Calculated properties

Hf5Te4 in I4/m, (110) surface, 15.0 Å film | N12 | work function φ 3.15 eV
Cr2NiCN in Cmc21 | PBEsol | volumetric mass density 7.329 g/cm3 | mean nearest-neighbor separation 1.948 Å | lattice parameter a 2.778 Å | unit cell dimension b 9.137 Å | unit cell dimension c 6.738 Å | average bond length from Cr to its 4 closest atoms 1.971 Å